Simulation summary

With HSE, we obtain for the Si_La–Zr_La pair in A-La2O3 (remark: the host may rearrange around Si_La–Zr_La(+3); shallow levels aren't counted) a highest charge state in which the defect is stable of 3 e.
With r2SCAN with HSE06 band edges, we obtain for the point defect Na_Ca in rhombohedral Ca3(PO4)2 [#166] (Wyckoff site 6c, atomic coordinates 0, 0, 0.2) (remark: further charges may be stable) a no. of unpaired e⁻ (charge 0) of 1 and a no. of unpaired e⁻ (charge -1) of 0.00.
With r2SCAN with HSE06 band edges, we obtain for the point defect V_N in monoclinic InAl7N8 [#8] (4b position, fractional coordinates 0.03, 0.27, 0.19) (remark: further charges may be stable) a zero-phonon transition energy for hole capture by the q = 0 defect of 3.78 eV, a reorganization energy for hole capture by the q = 0 defect of 0.70 eV, a mean energy of the phonons coupled to hole capture by a centre of charge 0 of 65 meV, a lower limit on the Huang–Rhys factor for hole capture by a center of charge 0 of 10.7, a crossing-point barrier for nonradiative multiphonon hole capture by the center in charge state 0 of 3.40 eV and a luminescence peak if a centre of charge 0 captures a hole radiatively of 3.08 eV.
Calculations on triclinic Na4Ge2Se5(1 2 3) surface [#2] (0.5 Se (out of Na4Se5) termination above Ge, Na4Se4.5 (out of Na4Se5) and Ge) with r2SCAN+rVV10 yield a calculated energy gap at the surface of 1.47 eV.